Calculated properties

When NH3(ads) → NH2(ads) + H(ads) on MeCp-covered Rh(111) (1.9 MeCp/nm²) (1.57 nm² of surface per periodic cell) is calculated with harmonic transition-state theory on rev-vdW-DF2 (remark: this method missed its lab check on clean surfaces' barriers), the log10(k_1/s⁻¹), forward step, T = 200 °C is 1.7, the log10(k_1/s⁻¹), forward step, T = 300 °C is 3.7, the log10(k_1/s⁻¹), forward step, T = 400 °C is 5.1, the log₁₀(k_−1/s⁻¹), reverse step, per site with θ = 1 for each reacting adsorbate, T = 300 °C is 4.1 and the log10 of the reactive sticking probability at 300 °C, assuming no blocking by the layer is -4.8.
We ran harmonic transition-state theory on r2SCAN+rVV10//rev-vdW-DF2 on the loss of one H atom from adsorbed NH3 to the Mo(110) surface, leaving NH2* and H*, at an iodine precoverage of 6.2 atoms per nm² (1.12 nm² of surface per periodic cell) (remark: the same calculation in rev-vdW-DF2 missed its lab check on clean surfaces' barriers) and found that its log10(k_1/s⁻¹), forward step, T = 200 °C is 3.1, its log10(k_1/s⁻¹), forward step, T = 300 °C is 4.7, its log10(k_1/s⁻¹), forward step, T = 400 °C is 5.9 and its log₁₀(k_−1/s⁻¹), reverse step, per site with θ = 1 for each reacting adsorbate, T = 300 °C is -0.9.
When Cp abstraction from adsorbed AlH2Cp, giving adsorbed AlH2 and adsorbed Cp, on Al/Ru-terminated RuAl(110) is calculated with harmonic transition-state theory on RPBE//rev-vdW-DF2 (remark: an adsorbate's ring lies on the surface, and has nearly left its metal; only an estimate, as no saddle converged; further bonds break past the saddle), the log10(k_1/s⁻¹), forward step, T = 200 °C is 6.1, the log10(k_1/s⁻¹), forward step, T = 300 °C is 7.6 and the log10(k_1/s⁻¹), forward step, T = 400 °C is 8.6.
We ran harmonic transition-state theory on r2SCAN+rVV10//rev-vdW-DF2 on CH3CH2OH(ads) → CH3CH2O(ads) + H(ads) on Ir(111) with 1.9 nm⁻² of preadsorbed hexafluoroacetylacetonate (1.61 nm² cell, hfac: hexafluoroacetylacetonate) (remark: the same calculation in rev-vdW-DF2 missed its lab check on clean surfaces' barriers) and found that its log10(k_1/s⁻¹), forward step, T = 200 °C is 2.4, its log10(k_1/s⁻¹), forward step, T = 300 °C is 4.3, its log10(k_1/s⁻¹), forward step, T = 400 °C is 5.6 and its log₁₀(k_−1/s⁻¹), reverse step, per site with θ = 1 for each reacting adsorbate, T = 300 °C is 8.3.
We ran harmonic transition-state theory on optB88-vdW//rev-vdW-DF2 on the dissociative step O2* → 2 O* on the Ru(10-15) slab precovered to 1.2 dmpd nm⁻² (1.69 nm² cell, dmpd: 2,4-dimethylpentadienyl) (remark: the same calculation in rev-vdW-DF2 missed its lab check on clean surfaces' barriers; an adsorbed state may be short-lived; it may split as it lands) and found that its log10(k_1/s⁻¹), forward step, T = 200 °C is 13.0, its log10(k_1/s⁻¹), forward step, T = 300 °C is 13.1 and its log10(k_1/s⁻¹), forward step, T = 400 °C is 13.1.